When KCuSe2 (P4/mbm, tetragonal) is calculated with r2SCAN meta-GGA, the bulk modulus B0 is 26 GPa.
When Ti(NO3)4 (P2_1/c, monoclinic) is calculated with r2SCAN+rVV10, the bulk modulus B0 is 13 GPa.
We ran r2SCAN meta-GGA on NdTa3O9 (P21/m) and found that its bulk modulus B0 is 146 GPa.
We ran r2SCAN meta-GGA on PaCo3 (P6_3/mmc, hexagonal) and found that its bulk modulus B0 is 162 GPa.
When LiAg3O4 (P2/m) is calculated with r2SCAN meta-GGA, the bulk modulus B0 is 88 GPa.
When Ac2GaAlO6 (Fm-3m, cubic) is calculated with r2SCAN meta-GGA, the bulk modulus B0 is 197 GPa.
When ZrPd3 (P6_3/mmc, hexagonal) is calculated with r2SCAN meta-GGA, the bulk modulus B0 is 185 GPa.
When AgNb2Se4 (R-3m, rhombohedral) is calculated with r2SCAN+rVV10, the bulk modulus B0 is 60 GPa.
When NaIn5Se4S4 (F-43m) is calculated with r2SCAN+rVV10, the bulk modulus B0 is 61 GPa.
We ran r2SCAN meta-GGA on Ac2Co (Pnma, orthorhombic) and found that its bulk modulus B0 is 31 GPa.
When KBaMn3As3 (P4/nmm, tetragonal) is calculated with r2SCAN+rVV10, the bulk modulus B0 is 42 GPa.
When La10Ir23 (P-3m1, trigonal) is calculated with r2SCAN meta-GGA, the bulk modulus B0 is 187 GPa.